First-principles data

| Crystal | Symmetry | Case | Method | Remark | Result |
|---|---|---|---|---|---|
| InBNP | P3m1 | - | PBE+D3 | without LO-TO splitting | highest-frequency Γ mode without LO–TO splitting 918 cm⁻¹ |
| In₅BP₆ | #8 | - | GFN1-xTB (tight binding) | without LO-TO splitting | highest-frequency Γ mode without LO–TO splitting 533 cm⁻¹ |
| LiAgCl₂ | #166 | +1.6% [11̄00] uniaxial strain | HSE06@PBE | - | computed direct band gap 4.568 eV |
| Ge₂GaSb₃Se₈ | #21 | - | PBEsol | - | mass density 5.928 g/cm^3; nearest-neighbor distance averaged over all atoms 2.715 Å; lattice parameter a 7.859 Å; length of lattice vector b 10.95 Å; c-axis length 7.888 Å; average distance from the Ga site to its 6 nearest neighbors 2.693 Å |